Lu2IrIn [P4/mmm], (110) surface by r2SCAN meta-GGA -> surface formation energy 1.12 J m-2
V2InN [P63/mmc], (20-21) surface by DFT (PBEsol) -> surface formation energy 1.63 J m-2
YAlSi (130) surface [No. 63] by r2SCAN meta-GGA -> surface formation energy 1.10 J m-2
LiGdTe₂ (101̄4) surface [No. 166] by r2SCAN meta-GGA -> surface formation energy 0.34 J m-2
LiCuGa₂Te₄ (110) surface [No. 82] by r2SCAN+rVV10 -> surface formation energy 0.46 J m-2
FeB-type LaSi (010) surface [No. 62] by r2SCAN meta-GGA -> surface formation energy 0.87 J m-2
Nb5SiB2 [I4/mcm], (001) surface by r2SCAN meta-GGA -> surface formation energy 2.67 J m-2
ordered Hf₀.₅Ti₂.₅C₂ (110) surface [No. 12] by DFT (PBEsol) -> surface formation energy 2.23 J m-2
Nb2CuSi2 [Immm], (011) surface by r2SCAN meta-GGA -> surface formation energy 1.98 J m-2
ordered MgSe₀.₈S₀.₂ (010) surface [No. 71] by r2SCAN meta-GGA -> surface formation energy 0.40 J m-2
Sc2Ti3Si4 [P21/c], (11-3) surface by r2SCAN meta-GGA -> surface formation energy 1.97 J m-2
Sc₈Ti₉SnB₃₆ (101̄1) surface [No. 166] by r2SCAN meta-GGA -> surface formation energy 3.00 J m-2